Compound  Symmetry  Theory  Volume [Å³/atom]
trigonal GeSiCSn  P3m1  optB88-vdW  19.3